Calculated properties

* HgTaO₃ (P4₁2₁2), temperature: 300: r²SCAN maximum directional lattice thermal conductivity at 300 K from the Boltzmann transport equation with r2SCAN 2.15 W/(m K), isotopically pure average lattice thermal conductivity at 300 K (r2SCAN, BTE) 1.80 W/(m K), r2SCAN BTE 4ph share of heat-carrying phonon scattering at T = 300 K 10.8 %, phonon mean free path at 50% cumulative lattice thermal conductivity at 300 K (BTE, r2SCAN) 4.8 nm, r2SCAN phonon thermal conductivity in the a direction at 300 K from Boltzmann transport theory 1.62 W/(m K), component of the lattice thermal conductivity tensor along b at 300 K (DFT-r2SCAN, BTE) 1.62 W/(m K)
* Al₂₀Si₄P₁₅ (Pmma): r²SCAN shear modulus 40 GPa, E-modulus 103 GPa
* AuZn₂ (P6̄2m): r²SCAN bulk modulus B0 108 GPa
* Ca4ScN3 (R-3m), spin-orbit: if heavy: phonons alone in r2SCAN, at 300 K phonon-limited electrical resistivity at 300 K (r2SCAN, including any spin-orbit correction) 7.61 uOhm cm, electron mean free path λ at 300 K (r2SCAN, with any SOC correction) 50.9 nm
* TlScSe₂ (P6₃/mmc), temperature: 900, bands: hse06, carriers: electrons, doping: 19: strained cells' stresses (r2SCAN) longitudinal modulus used as AMSET input 83 GPa
* Sc2TiCN2 (I4/mmm): r²SCAN net spin moment 0.00 Bohr magnetons per atom
* CoTaN2 (R-3m): r²SCAN (remark: the magnetic order is undecided) largest local moment 1.97 μ_B, Js 0.00 T
* tetragonal PtS: HSE calculated band gap Eg 1.71 eV [measured: optical gap 0.8 eV (300 K, direct)]